Ru(dmpd)2* → Ru(CH₃C(CH)CHC(CH₂)CH₃)(dmpd)* + H* on Ru(101̄5) with 5.9 NH nm⁻² preadsorbed, 1.69 nm² cell, dmpd: 2,4-dimethylpentadienyl by rev-vdW-DF2 (remark: this method missed its lab check on clean surfaces' barriers; the layer rearranges into a higher form than its reference, and a lower one may exist; the search may have missed a lower arrangement of the layer; it binds differently on the clean surface) → transition-state destabilisation relative to the clean surface, both energies referenced to the gas (positive = less stable) 3.19 eV